{"compound": "monoclinic Mo₂W₄Nb", "space_group": "Cm", "system": "+1.5% equibiaxial strain in (001)", "method": "r²SCAN", "maximum first-shell bond length around tungsten [Å]": 3.269, "out-of-plane strain ε⊥ for the (001) orientation [%]": -1.243}